{"compound": "monoclinic Ho2Nb3Si4", "space_group": "P2_1/c, monoclinic", "system": "(110) surface plane", "method": "DFT-r2SCAN", "surface energy [J/m2]": 2.16}
{"compound": "orthorhombic MgZn3O4", "space_group": "Pmn2_1, orthorhombic", "system": "(100) surface plane", "method": "DFT-r2SCAN", "surface energy [J/m2]": 1.27}
{"compound": "orthorhombic Sc3Te", "space_group": "Cmcm, orthorhombic", "system": "(130) surface plane", "method": "DFT-r2SCAN", "surface energy [J/m2]": 0.97}
{"compound": "cubic Ba12Ga3O4", "space_group": "Im-3, cubic", "system": "(211) surface plane", "method": "r2SCAN+rVV10", "remark": "perhaps lowered by a distortion", "surface energy [J/m2]": 0.57}
{"compound": "MnNiAs", "space_group": "P-62m", "system": "(11-21) surface", "method": "DFT-r2SCAN", "surface energy [J/m2]": 0.99}
{"compound": "DyAl", "space_group": "Pm-3m", "system": "(211) surface", "method": "DFT-r2SCAN", "surface energy [J/m2]": 1.30}
{"compound": "monoclinic K2Mg2ZnO4", "space_group": "C2/c, monoclinic", "system": "(100) surface plane", "method": "DFT-r2SCAN", "surface energy [J/m2]": 0.85}
{"compound": "ZrSi2-type LuGe2", "system": "(130) surface plane", "method": "DFT-r2SCAN", "surface energy [J/m2]": 1.06}
{"compound": "monoclinic La5B2N6", "space_group": "C2/m, monoclinic", "system": "(010) surface plane", "method": "DFT-r2SCAN", "surface energy [J/m2]": 1.16}
{"compound": "orthorhombic Sc3Ag4Al4", "space_group": "Immm, orthorhombic", "system": "(107) surface plane", "method": "DFT (LDA)", "surface energy [J/m2]": 1.35}
{"compound": "LuNiSi2", "space_group": "Cmcm", "system": "(111) surface, no spin", "method": "DFT-r2SCAN", "surface energy [J/m2]": 1.63}
{"compound": "monoclinic ZrTiTe4", "space_group": "P2/m, monoclinic", "system": "(001) surface plane", "method": "vdW-DF3-opt2", "surface energy [J/m2]": 0.23}
{"compound": "hexagonal K2UF6", "space_group": "P-62m, hexagonal", "system": "(30-31) surface plane", "method": "r2SCAN+rVV10", "remark": "may be polar", "surface energy [J/m2]": 0.56}
{"compound": "tetragonal TbTa2Os2", "space_group": "I4/mmm, tetragonal", "system": "(001) surface plane", "method": "DFT-PBEsol", "surface energy [J/m2]": 1.88}
{"compound": "monoclinic Nb2PtTe6", "space_group": "C2/m, monoclinic", "system": "(40-3) surface plane", "method": "r2SCAN+rVV10", "surface energy [J/m2]": 0.29}
{"compound": "cubic Sr3Au4Al4", "space_group": "I-43m, cubic", "system": "(100) surface plane", "method": "DFT-r2SCAN", "surface energy [J/m2]": 0.98}
{"compound": "tetragonal Nb3Tc", "space_group": "P4/mmm, tetragonal", "system": "(113) surface plane", "method": "DFT-r2SCAN", "surface energy [J/m2]": 2.85}
{"compound": "trigonal Ir2Al3", "space_group": "P-3m1, trigonal", "system": "(11-20) surface plane", "method": "DFT-r2SCAN", "surface energy [J/m2]": 1.78}
{"compound": "tetragonal AgHg2BSe4", "space_group": "I-4, tetragonal", "system": "(103) surface plane", "method": "r2SCAN+rVV10", "surface energy [J/m2]": 0.38}
{"compound": "cubic LiMgSb", "space_group": "F-43m, cubic", "system": "(331) surface plane", "method": "DFT-r2SCAN", "surface energy [J/m2]": 0.13}
{"compound": "tetragonal CaPd2Ge2", "space_group": "I4/mmm, tetragonal", "system": "(001) surface plane", "method": "DFT-r2SCAN", "surface energy [J/m2]": 1.07}
{"compound": "orthorhombic Zr3CuO", "space_group": "Cmcm, orthorhombic", "system": "(001) surface plane", "method": "r2SCAN+rVV10", "surface energy [J/m2]": 2.19}
{"compound": "Ti2TaTl", "space_group": "P4/mmm", "system": "(001) surface", "method": "DFT-r2SCAN", "surface energy [J/m2]": 1.42}
{"compound": "tetragonal Ag16InB15Se32", "space_group": "I-4, tetragonal", "system": "(211) surface plane", "method": "DFT-r2SCAN", "surface energy [J/m2]": 0.28}
{"compound": "triclinic Mg8Cd15GeS24", "space_group": "P1, triclinic", "system": "(10-1) surface plane", "method": "DFT-r2SCAN", "surface energy [J/m2]": 0.44}
{"compound": "hexagonal Ca2CuZn2P3", "space_group": "P6_3/mmc, hexagonal", "system": "(0001) surface plane", "method": "r2SCAN+rVV10", "surface energy [J/m2]": 0.74}
{"compound": "monoclinic Cd2InBi5", "space_group": "Cm, monoclinic", "system": "(021) surface plane", "method": "r2SCAN+rVV10", "surface energy [J/m2]": 0.47}
{"compound": "tetragonal Ba7SrTi8O24", "space_group": "I4mm, tetragonal", "system": "(001) surface plane", "method": "DFT-r2SCAN", "surface energy [J/m2]": 1.14}
{"compound": "cubic V2MoRe", "space_group": "Fm-3m, cubic", "system": "(210) surface plane", "method": "DFT-r2SCAN", "surface energy [J/m2]": 3.56}
{"compound": "monoclinic CuMg2V2O8", "space_group": "P2_1/c, monoclinic", "system": "(101) surface plane", "method": "r2SCAN+U+rVV10", "surface energy [J/m2]": 1.09}
{"compound": "Sr2ScIrO6", "space_group": "C2/m", "system": "(100) surface", "method": "DFT-r2SCAN", "surface energy [J/m2]": 1.35}
{"compound": "cubic Mg3N2", "space_group": "Ia-3, cubic", "system": "(111) surface plane", "method": "DFT-r2SCAN", "surface energy [J/m2]": 1.24}